First-principles data

Within DFT-r2SCAN, NbNiAs2 (Pnma, orthorhombic) is found to have a calculated band gap of 0.0 eV.
Within r²SCAN+rVV10, YIn3Se4 (R-3m, rhombohedral) (calculated at 300 K) is found to have a lattice contribution to the thermal conductivity of 0.83 W/(m K), an isotopically pure κph of 0.83 W/(m K), a lattice thermal conductivity κL for 100 nm grains of 0.77 W/(m K), a phonon thermal diffusivity of 0.55 mm²/s, a CV per unit volume of 1.50 MJ/(m³ K) and a heat-capacity-weighted anharmonic phonon linewidth as a percentage of frequency of 7.6.
Hole-type charge carriers in CdV2O6 (C2/m, monoclinic) was studied in HSE06 + spin-orbit coupling, where its S at carrier concentration 1e+18 cm⁻³ and T = 300 K equals 787 μV K⁻¹, its S at carrier concentration 1e+19 cm⁻³ and T = 300 K equals 588 μV K⁻¹, its S at carrier concentration 1e+20 cm⁻³ and T = 300 K equals 390 μV K⁻¹ and its S at carrier concentration 1e+21 cm⁻³ and T = 300 K equals 195 μV K⁻¹.
Within r²SCAN+U and HSE06, Sr4Mn3O10 (Cmce) is found to have a wavenumber ν̃ of the most intense IR line of 375 1/cm, an absolute infrared intensity of the most intense band of 2047 km/mol, a sum of IR intensities of 15375 km/mol and a highest longitudinal-optic (LO) polar mode frequency of 848 1/cm.
Within DFT-r2SCAN, Sr2Cu3O5 (Immm) (remark: has imaginary modes) is found to have a lowest phonon frequency ω_min (imaginary shown as negative) of -135 1/cm, a maximum phonon frequency of 575 1/cm and a frequency of the uppermost LO branch as q → 0 of 575 1/cm.
Within DFT-HSE06, tetragonal LaBiOS2 is found to have an optical dielectric constant of 10.8, a real part of the refractive index of 3.28, a Δn of 1.081, a below-gap reflectance of 0.284 and an αe of 20.7 Å³ per formula unit.
Mn2CoSn (Imm2) was studied in DFT-r2SCAN, where its root-mean-square displacement of manganese atoms along a at 298 K equals 0.094 Å, its square root of the b-axis mean-square displacement of Mn at 298 K equals 0.081 Å, its root mean square atomic displacement (Mn, ∥ c, 298 K) equals 0.086 Å, its root-mean-square displacement of cobalt atoms along a at 298 K equals 0.100 Å, its square root of the b-axis mean-square displacement of Co at 298 K equals 0.086 Å and its root mean square atomic displacement (Co, ∥ c, 298 K) equals 0.081 Å.
BaCaTe4 (P4/nbm, tetragonal) was studied in r²SCAN+rVV10 (remark: without LO-TO splitting), where its ω_max(Γ) equals 195 1/cm.